| crystal | symmetry | theory | formation energy from the elements [eV per atom] |
|---|---|---|---|
| monoclinic Li2Ba2ZrSeS4 | C2/m, No. 12 | r2SCAN meta-GGA | -2.00 |
| Ca3Cu2Ga | P4/mmm | MACE-MPA-0 (machine-learned potential) | -0.19 |